First-principles data

## monoclinic SnGeS2(010) (Cm, no. 8), 3.9 Å thin film
GGA-PBEsol results
conduction band minimum below the vacuum level: 3.74 eV

## Al3InGa2TeSe5, 2D sheet
GGA-PBE results
remark: doubtful
conduction band minimum below the vacuum level: 3.83 eV

## HfTiO4 (I41md), (110) surface, 7.1 Å film
GGA-PBEsol results
conduction band minimum below the vacuum level: 5.05 eV

## rhombohedral GeBi2Te4 (R-3m, no. 166), 2D sheet, N = 2 layers
rev-vdW-DF2 results
conduction band minimum below the vacuum level: 4.43 eV

## monoclinic Ge2SSe (P21/m, no. 11), 2D sheet, N = 3 layers
HSE06@PBE results
conduction band minimum below the vacuum level: 3.35 eV

## InGaSeTe, neutral Te vacancy in a sheet, 36-atom cell
GGA-PBE results
remark: doubtful
conduction band minimum below the vacuum level: 4.10 eV

## hexagonal MgS(10-10) (P63mc, no. 186), 7.0 Å thin film
HSE06@PBE results
conduction band minimum below the vacuum level: 3.59 eV

## hexagonal Li3P(10-10) (P63/mmc, no. 194), 10.9 Å thin film
GGA-PBE results
conduction band minimum below the vacuum level: 3.57 eV

## tetragonal In3NAs2(100) (I-4m2, no. 119), 4.1 Å thin film
r²SCAN results
conduction band minimum below the vacuum level: 4.32 eV

## tetragonal Sr2ZrTiO6(100) (I4/m, no. 87), 5.6 Å thin film
GGA-PBEsol results
conduction band minimum below the vacuum level: 1.80 eV

## Mg2ZnS3 (P-3m1), (11-20) surface, 3.6 Å film
GGA-PBEsol results
conduction band minimum below the vacuum level: 3.53 eV

## orthorhombic ZrTiO4(100) (Pmma, no. 51), 5.8 Å thin film
r2SCAN+D3(BJ) results
conduction band minimum below the vacuum level: 4.05 eV

## InAlN2 (I-42d), (110) surface, 6.6 Å film
PW91 results
conduction band minimum below the vacuum level: 4.28 eV

## trigonal InGaAsP(11-20) (P3m1, no. 156), 6.2 Å thin film
LDA results
conduction band minimum below the vacuum level: 4.61 eV

## HfGeO4 (I41/a), (001) surface, 5.3 Å film
LDA results
conduction band minimum below the vacuum level: 4.47 eV

## monoclinic PbSeO3(001) (P21/m, no. 11), 12.8 Å thin film
r²SCAN results
conduction band minimum below the vacuum level: 2.09 eV

## monoclinic SiGe2N4(010) (P21/m, no. 11), 4.5 Å thin film
GGA-PBEsol results
conduction band minimum below the vacuum level: 5.45 eV

## monoclinic GeSi2N4(010) (P21/m, no. 11), 5.9 Å thin film
GGA-PBE results
conduction band minimum below the vacuum level: 4.33 eV

## monoclinic CaMg2I6 (C2/m, no. 12), 2D sheet, N = 2 layers
PBE+D3 results
conduction band minimum below the vacuum level: 2.80 eV

## trigonal Al2PAs(11-20) (P3m1, no. 156), 7.8 Å thin film
PBE+D4 results
conduction band minimum below the vacuum level: 3.90 eV

## BiSbTe3, 2D sheet
RPBE results
conduction band minimum below the vacuum level: 4.15 eV

## MgAu2SiS4 (Pmn21), sheet, 1 layer
LDA results
conduction band minimum below the vacuum level: 3.70 eV

## SnOS (P213), (001) surface, 8.6 Å film
HSEsol results
conduction band minimum below the vacuum level: 5.16 eV

## monoclinic ZnSiO3(100) (C2/m, no. 12), 10.0 Å thin film
GGA-PBE results
conduction band minimum below the vacuum level: 4.93 eV